DFT results

- MgO (Fm3̄m), boron dopant on a magnesium site, charge -1, atom: B with 1 O at 1.36 Å, part of the defect: r2SCAN meta-GGA B Bader charge q (ground state) 0.81 e
- gas-phase reaction Ge(NMe2)4 + HF → GeF(NMe2)3 + HNMe2: PBE0-D3(BJ) (remark: not checked against measurements) ΔH_rxn at 298 K -58.0 kJ/mol, entropy change of the reaction at 298 K and 1 bar 51 J/(mol K)
- SeO₂F⁺(g) dissociating from its rearranged geometry to SeO₂⁺(g) and F(g): ωB97M-V//ωB97X-D3(BJ) (remark: not checked against measurements) ΔE_diss(0 K) 2.72 eV
- the gas-phase reaction SiH3(NH2) → SiH2(NH2) + H: PBE0-D3(BJ) bond dissociation enthalpy (BDE) at 298 K 358.1 kJ/mol, entropy change of the reaction at 298 K and 1 bar 114 J/(mol K)
- amorphous In-Ga-Zn-O (In:Ga:Zn = 2:1:2), nearest metal to an H on metal at interstitial H (charge -1): LAK on r2SCAN geometries (remark: such values missed their lab check, which had only other elements; a learned potential made the glass; some sites aren't minima in HSE06; some sites include a lasting rearrangement of the glass; most sites probably have a lower form) mean magnitude of the ¹¹⁵In quadrupolar coupling constant C_Q over 4 sites where that atom is In 198 MHz, ¹¹⁵In nuclear quadrupole coupling constant C_Q (absolute value, minimum over 4 indium sites) 118 MHz, ¹¹⁵In nuclear quadrupole coupling constant C_Q (absolute value, maximum over 4 indium sites) 334 MHz, ¹¹⁵In C_Q magnitude std. dev. (1σ, 4 In sites) 94 MHz
- P63/mmc Al₃Ir(0001), Al termination, smooth bare surface, cut with its top layer 1.32 Å above the next (Al/Ir) layer, primitive surface cell: PBEsol + spin-orbit coupling + Boltzmann transport (remark: the same calculation in r2SCAN missed its lab check on pure metals) drift-momentum loss fraction 1 − p on electron scattering (specular = 0) 0.007, resistivity size-effect coefficient per surface, Δρ × t, thick-film limit 0.45 μΩ cm nm, non-specularity 1 − p of electron scattering, unrelaxed geometry (0 if specular) 0.008, resistivity size-effect coefficient per surface, Δρ × t, thick-film limit, diffuse limit (p = 0) 69.08 μΩ cm nm
- interstitial O₂ in amorphous In-Zn-O (In:Zn = 2:1), at a site beside a void where it rests at charge 0 as a triplet O2 molecule, with O bonded to Zn at 2.18 Å, In at 2.62 Å, and O bonded to In at 2.59 Å, Fermi level at the conduction band minimum, against O2 gas: DD-PBE0 (remark: a learned potential made the glass; not checked against measurements, and a related check on crystals missed; without dispersion; one site in one model; includes a lasting rearrangement of the glass) E^f (q = -1) 0.85 eV
- gas-phase reaction HfI4 + HOSiH2OSiH2OH → Hf(OSiH2OSiH2OH)I3 + HI, second reactant: a molecular model of a pair of neighbouring silanols; surface modeled: silica: ωB97X-D3(BJ) (remark: another of the model's groups binds in the highest saddle, which may lie too low) activation entropy at 298 K and 1 bar relative to the separated reactants on the singlet surface -204.7 J/(mol K), zero-point vibrational energy contribution to the enthalpy of activation from separated reactants along the singlet path -9.4 kJ/mol
- alpha-quartz SiO₂ (P3₂21), arsenic dopant on an oxygen site, global-minimum configuration found for each charge state: HSE06 hybrid DFT (remark: the supercell may bias an open shell's anisotropy; not checked against measurements) lowest eigenvalue of the elastic dipole tensor in charge state 0 (positive for lattice expansion) 1.6 eV, P_2 (q = 0), elastic dipole tensor eigenvalue with P_1 ≤ P_2 ≤ P_3 (positive for expansion) 4.1 eV, largest principal value of the elastic dipole tensor in charge state 0 (positive for lattice expansion) 12.5 eV
- aqueous cleavage of the Si-O bond of Si(OH)3-OH by NH2OH (by its O), 3 added explicit waters, c(etchant) = 1 mol/L, along the associative path: r2SCAN-D4/SMD//B3LYP-D4 (remark: this method missed its lab check; the change with temperature is unreliable) per-bond log10 TST rate (rate in s⁻¹) for 1 M etchant at T = 80 °C 1.7
- elementary step HCOOH* + F* → HCOO* + HF* on Ir(111): harmonic transition-state theory on RPBE//rev-vdW-DF2 log10 of the reverse rate constant in s⁻¹ at 300 °C, per site at unit coverages 6.6
- gas-phase formation of NbClF₄ and AlCl₂F from NbF₅ and AlCl₃ via ligand exchange: PW6B95-D3(BJ)//ωB97X-D3(BJ) (remark: not checked against measurements) Δ_rH(298 K) 2.0 kJ/mol